{"formula": "CH3CH2I* → CH2CH2I* + H* on EtCp-precovered Ru(0001) (1.9 EtCp/nm²)", "case": "simulation cell of 1.59 nm² in the surface plane", "xc": "harmonic transition-state theory on r2SCAN+rVV10//rev-vdW-DF2", "remark": "the same calculation in rev-vdW-DF2 missed its lab check on clean surfaces' barriers; the saddle is mainly another motion than the bond's breaking; may be too fast, as any rise to the separated fragments isn't counted; a reactant or product has no intact minimum; further bonds break past the saddle", "log10 of the forward rate constant in s⁻¹ (200 °C)": 12.6, "log10 of the forward rate constant in s⁻¹ (300 °C)": 12.7, "log10 of the forward rate constant in s⁻¹ (400 °C)": 12.8}
{"formula": "cleavage of surface-bound acetylacetonate into adsorbed CH3C(O)CHC(CH2)O and one hydrogen adatom on the (321) face of Mo", "case": "acac: acetylacetonate", "xc": "harmonic transition-state theory on optB88-vdW//rev-vdW-DF2", "remark": "the same calculation in rev-vdW-DF2 missed its lab check on barriers", "log10 of the forward rate constant in s⁻¹ (200 °C)": 9.6, "log10 of the forward rate constant in s⁻¹ (300 °C)": 10.2, "log10 of the forward rate constant in s⁻¹ (400 °C)": 10.6, "log10 of the backward rate constant in s⁻¹ (300 °C, per site at unit coverages)": 4.3}